Calculated properties

With r²SCAN+rVV10, we obtain for a short-circuited CoSi2(001)/ZrO2(001)/CoSi2(001) capacitor with a ferroelectric Pca2_1 film and Si-terminated electrodes (8 cation planes thick, fluorite-type CoSi2 strained to fit the film, abrupt single-domain model, polarization counted from cubic fluorite, at the interface that the polarization points toward) (remark: not checked against measurements) a surface density of contacts between the film's O and the electrode's Si of 7.5 per nm², a length of the shortest contact between oxygen in the film and silicon in the electrode of 1.72 Å, a mean contact distance between the film's oxygen and the electrode's silicon atoms of 1.72 Å, a surface density of contacts between the film's Zr and the electrode's Si of 30.0 per nm², a length of the shortest contact between zirconium in the film and silicon in the electrode of 2.83 Å and a mean contact distance between the film's zirconium and the electrode's silicon atoms of 2.95 Å.
Calculations on a short-circuited MoSi2(001)/Hf0.5Zr0.5O2(001)/MoSi2(001) capacitor with a ferroelectric Pca2_1 film and Si-terminated electrodes (8 cation planes thick, ordered alloy, tetragonal MoSi2 strained to fit the film, abrupt single-domain model, polarization counted from cubic fluorite, at the interface that the polarization points toward) with r²SCAN+rVV10 (remark: not checked against measurements; the film reconstructed here) yield a surface density of contacts between the film's O and the electrode's Si of 3.8 per nm², a length of the shortest contact between oxygen in the film and silicon in the electrode of 1.71 Å, a mean contact distance between the film's oxygen and the electrode's silicon atoms of 1.71 Å, a surface density of contacts between the film's Zr and the electrode's Si of 9.5 per nm², a length of the shortest contact between zirconium in the film and silicon in the electrode of 2.67 Å and a mean contact distance between the film's zirconium and the electrode's silicon atoms of 2.97 Å.
With r²SCAN+rVV10, we obtain for a short-circuited CoSi2(001)/HfO2(001)/CoSi2(001) capacitor with a ferroelectric Pca2_1 film and Si-terminated electrodes (8 cation planes thick, fluorite-type CoSi2 strained to fit the film, abrupt single-domain model, polarization counted from cubic fluorite, at the interface that the polarization points toward) (remark: not checked against measurements; the electrode is strained by up to 5.6%) a surface density of contacts between the film's O and the electrode's Si of 7.6 per nm², a length of the shortest contact between oxygen in the film and silicon in the electrode of 1.73 Å, a mean contact distance between the film's oxygen and the electrode's silicon atoms of 1.74 Å, a surface density of contacts between the film's Hf and the electrode's Si of 30.6 per nm², a length of the shortest contact between hafnium in the film and silicon in the electrode of 2.80 Å and a mean contact distance between the film's hafnium and the electrode's silicon atoms of 2.93 Å.